{"formula": "CsV4S8", "sg": "C2", "xc": "DFT-r2SCAN", "electron density-of-states effective mass [m_e]": 1.6, "CB effective density of states at 300 K [cm^-3]": 5.3e+19, "energy offset of the next same-spin conduction band [eV]": 0.20, "spin splitting between the conduction band edges [eV]": 0.46, "hole mass [m_e]": 1.0, "hole DOS mass mdh [m_e]": 1.0}
{"formula": "NaV4O10", "sg": "P-1", "xc": "r2SCAN+U", "electron density-of-states effective mass [m_e]": 8.2, "CB effective density of states at 300 K [cm^-3]": 5.9e+20, "energy offset of the next same-spin conduction band [eV]": 0.00, "spin splitting between the conduction band edges [eV]": 0.10, "hole mass [m_e]": 12, "hole DOS mass mdh [m_e]": 9.0}
{"formula": "BaLa3Ti4O12", "sg": "P1", "xc": "r2SCAN+U", "electron density-of-states effective mass [m_e]": 1.9, "CB effective density of states at 300 K [cm^-3]": 6.4e+19, "spin splitting between the conduction band edges [eV]": 0.06, "hole mass [m_e]": 4.0, "hole DOS mass mdh [m_e]": 2.9}
{"formula": "Ti2O2F3", "sg": "Cc", "xc": "r2SCAN+U", "electron density-of-states effective mass [m_e]": 2.6, "CB effective density of states at 300 K [cm^-3]": 1.1e+20, "energy offset of the next same-spin conduction band [eV]": 0.07, "spin splitting between the conduction band edges [eV]": 0.09, "hole mass [m_e]": 9.4, "hole DOS mass mdh [m_e]": 6.8}